Computed values

We ran r²SCAN on SrPdZn [P6_3/mmc, hexagonal] and found that its net magnetic moment μ is 0.00 μB per atom. When the (0001) surface of Hf2In2N [P-3m1, trigonal] is calculated with r²SCAN (remark: on (0001), nearest to In), the dissociative adsorption barrier of gas-phase H2 (r2SCAN) is 0.75 eV, the DFT-r2SCAN transition-state energy for bond cleavage in H2 is 0.75 eV and the r2SCAN final-state (FS) energy of H2 split into neighbouring adsorbates is 0.04 eV. We ran our DFT code (PBEsol) on Al2O3: α-Al2O3 with 3 H added, in charge state +1, structure c6c77e and found that its ΔE vs. initial structure is -1.14 eV. When MgPdPt [Pnma, orthorhombic] is calculated with r²SCAN, the net magnetic moment μ is 0.00 μB per atom. When PH3 on Zn in MgO(001) at +1% strain is calculated with PySCF (PBE0-D3 in an embedded cluster), the binding energy E_bind is 0.260 eV. When Mg2ScAlO5 [P6_3/mmc, hexagonal] is calculated with r²SCAN, the ρ is 3.37 g/cm^3, the formation energy ΔEcp relative to the most competing phases is 56 meV/atom and the E_coh is 6.08 eV/atom. We ran embedded-cluster CASCI(3,5) on r2SCAN orbitals on Cr³⁺:K2NaAlF6 (p = 7 GPa) and found that its ⁴A_2 → ²E transition energy is 1.961 eV, its Stokes shift (4T2) is 0.299 eV and its emission energy Eem is 1.741 eV. When BAs–BP alloy (25% BP) doped with Ge to 10^16.7 cm⁻³, grown at 825 °C, anion share 0 and a hydrogen partial pressure of 10^0 bar, with a post-growth anneal at 600 °C is calculated with our DFT code (r2SCAN), the log10 hole carrier concentration (cm-3) is 16.66 and the chemical potential excess over saturation is -0.380 eV. When TaIrGe [F-43m, cubic] is calculated with r2SCAN+rVV10, the ΔHf is -0.68 eV/atom. We ran r²SCAN on CrVO5 [Cm, monoclinic] and found that its ρ is 3.35 g/cm^3 and its E_coh is 5.36 eV/atom. When LiLaSb2 [P4/nmm] is calculated with r2SCAN+rVV10, the calculated electronic band gap is 0.00 eV. We ran VASP (mBJ) on Ga3InAs2Sb2 under −2% strain and found that its log₁₀ of the direct e-e-h Auger–Meitner coefficient Cn is -27.68 cm⁶/s, its log₁₀ of the direct h-h-e Auger–Meitner coefficient Cp is -26.60 cm⁶/s and its height of the lowest X or L valley is 0.142 eV. We ran r²SCAN on Zr5Sn2Si [Cmcm] and found that its cell volume per atom is 21.6 A^3/atom. We ran r2SCAN+rVV10 on PbIBr [P-3m1, trigonal] and found that its calculated electronic band gap is 2.74 eV. We ran r2SCAN+rVV10 on BaBeSi [P6_3/mmc, hexagonal] and found that its net magnetic moment μ is 0.00 μB per atom. When orthorhombic Ca2Si is calculated with r2SCAN+rVV10, the cell volume per atom is 27.2 A^3/atom. When Th2Zn [I4/mcm] is calculated with GGA-PBE, the ΔHf is -0.15 eV/atom. We ran G0W0@r2SCAN on Na2Zn3PdCl12 [P-31m, trigonal] and found that its calculated G0W0 band gap is 4.06 eV. When the (010) surface of Ba3Al2Ge2 [Immm, orthorhombic] is calculated with r2SCAN+rVV10, the work function φ is 1.82 eV. When AcRh3B [Pm-3m, cubic] is calculated with r²SCAN (remark: the magnetic order is undecided), the largest local moment is 0.22 μ_B, the magnetization is 0.09 T, the magnitude of the spin polarization at the Fermi level is 50 % and the FM stabilisation energy against the most favourable competing order is 3 meV per magnetic atom. We ran DD-r2SCANH on Mg7O6(OH)2 [P-3m1, trigonal] and found that its calculated electronic band gap is 8.26 eV. We ran r²SCAN on the (100) surface of CaNiGe [Pnma] (no spin) and found that its work function φ is 3.12 eV. We ran r2SCAN+rVV10 on KNiRu2As3 [Immm, orthorhombic] and found that its ρ is 5.70 g/cm^3, its E_coh is 4.47 eV/atom and its electronic DOS g(EF) is 0.299 per eV per atom. When Lu2Ir2B8H [Pm] (no spin) is calculated with r²SCAN, the ρ is 11.17 g/cm^3, the E_coh is 6.23 eV/atom and the electronic DOS g(EF) is 0.145 per eV per atom. When Y6Mg7Ga8O28 [P-1, triclinic] is calculated with r²SCAN, the net magnetic moment μ is 0.00 μB per atom. We ran r²SCAN on NaTlF4 [I4_1/amd, tetragonal] and found that its cell volume per atom is 12.9 A^3/atom. We ran our DFT code (PBEsol) on Si: silicon with 1 B, 1 O and 1 H added, and 2 Si removed, structure 47f078 and found that its ΔE vs. initial structure is -0.30 eV. When Pb2PdF6 [C2/m, monoclinic] is calculated with HSE, the calculated Eg (direct) is 3.69 eV. We ran VASP (LAK) on the anion-first In4PAs3/AlGaSb2 interface with AlGaSb2 under −1% strain (remark: positive if it keeps its carrier in the second material) and found that its valence-band discontinuity ΔEV is 0.492 eV and its conduction band edge offset is -0.535 eV. When wolframite-type ScTaO4 [P2/c, monoclinic] is calculated with DD-r2SCANH with spin-orbit coupling, the Eg^dir − Eg (DD-r2SCANH) is 0.00 eV. When the (110) surface of SrHfS3 [Pm-3m] (another cut) is calculated with r²SCAN (remark: perhaps lowered by a distortion), the surface energy σ is 1.49 J/m2. When the (010) surface of TiIr [Cmcm] is calculated with GGA-PBE, the surface energy σ is 1.69 J/m2.